Task: estimate the vdW-DF2 result for a two-dimensional crystal of FeI$_4$Li (No. 12) (1-layer slab).
Answer: magnetic moment per atom 0.8 μB per atom

Task: estimate the PBEsol result for Co$_2$Mg(10$\bar{1}$0) (No. 194) (4.1 Å thick layer).
Answer: magnetic moment per atom 1.0 μB per atom

Task: estimate the r2SCAN result for VF3 (R-3c).
Answer: magnetic moment per atom 0.5 μB per atom

Task: estimate the MS2 result for FeMn (No. 221).
Answer: magnetic moment per atom 3.0 μB per atom

Task: estimate the RPBE result for MnO$_4$V(100) (No. 65) (12.6 Å thick layer).
Answer: magnetic moment per atom 0.7 μB per atom

Task: estimate the PBEsol result for a film, in (0001) orientation, of Mn$_3$Sn (approximately 8 Å thick, with Fe on the outermost Mn sites).
Answer: magnetic moment per atom 1.4 μB per atom

Task: estimate the PBEsol result for LiZn2Mn3O8 (R3m).
Answer: magnetic moment per atom 0.6 μB per atom

Q: What does PBE give for CoFe(10$\bar{1}$0) (No. 166) (5.7 Å thick layer)?
A: The magnetic moment per atom is 2.2 μB per atom.

Task: estimate the PBE result for FeO$_6$RuSr$_2$ (No. 225) (remark: not the ground state; doubtful).
Answer: magnetic moment per atom 0.7 μB per atom

Q: What does PBEsol give for MnSiY(100) (No. 129) (3.9 Å thick layer)?
A: The magnetic moment per atom is 0.6 μB per atom.

Q: What does PBE give for YTiSi (P4/nmm)?
A: The magnetic moment per atom is 0.0 μB per atom.

Q: What does r2SCAN give for Fe$_3$NV (No. 123) (remark: doubtful)?
A: The magnetic moment per atom is 1.2 μB per atom.

Task: estimate the r2SCAN result for Hf1 Nb1 O8 V2 (Pmmm).
Answer: magnetic moment per atom 0.2 μB per atom

Q: What does LDA give for the (001) surface of β-FeB (Pnma) (8.0 Å film)?
A: The magnetic moment per atom is 0.9 μB per atom.

Q: What does PBEsol give for ordered FeGe$_{0.5}$Si$_{0.5}$(001) (No. 4) (4.5 Å thick layer)?
A: The magnetic moment per atom is 0.9 μB per atom.

Q: What does LDA give for MnTe$_2$Zn(001) (No. 58) (6.3 Å thick layer)?
A: The magnetic moment per atom is 0.8 μB per atom.

Task: estimate the LDA result for the (110) surface of IrMn (P4/mmm) (9.2 Å film) (remark: doubtful).
Answer: magnetic moment per atom 1.0 μB per atom

Task: estimate the PBEsol result for Co$_2$FeMn (No. 123).
Answer: magnetic moment per atom 2.2 μB per atom

Q: What does PBE give for the (111) surface of L12 Fe3Pd (Pm-3m) (6.5 Å film)?
A: The magnetic moment per atom is 2.3 μB per atom.

Q: What does PW91 give for a film, in (010) orientation, of ordered Mg$_{0.5}$Zn$_{0.5}$O (thickness ≈ 11 Å, indexed as {10-10} in the underlying hexagonal cell, Cu substituted for the outermost Mg)?
A: The magnetic moment per atom is 0.1 μB per atom.

Experiment gives Co0.5Ni0.5 (alloy, Fm-3m) a saturation moment per atom of 1.14 μB.
Task: estimate the r2SCAN+rVV10 result for CoNi (No. 166).
Answer: magnetic moment per atom 1.2 μB per atom

Q: What does PBEsol give for Co$_2$Rh$_3$Ru$_7$ (No. 189)?
A: The magnetic moment per atom is 0.1 μB per atom.

Q: What does PBEsol give for Al$_5$Mn$_2$(100) (No. 127) (8.8 Å thick layer)?
A: The magnetic moment per atom is 0.7 μB per atom.

Task: estimate the LDA result for a two-dimensional crystal of CrSeTa$_3$Te$_7$.
Answer: magnetic moment per atom 0.1 μB per atom